Simulation summary

Calculations on a surface Si atom (bonded to 3 Ge, and to Zr of the adsorbate; level with the adsorbate-free surface's top heavy atom) beside the adsorbed product of the step Si-H* + ZrCl4 → Si-ZrCl3* + HCl on (100)-oriented Si0.5Ge0.5 in the 2×1 dimer reconstruction with one chemisorbed H at every dimer atom (coverage 0.82 per nm²) with r2SCAN+rVV10 (remark: one random arrangement of the alloy; the product may have lower forms) yield a minimum Si–Ge bond length of 2.40 Å, a longest Si–Ge bond of 2.46 Å and a silicon–zirconium bond distance to the adsorbate of 2.67 Å.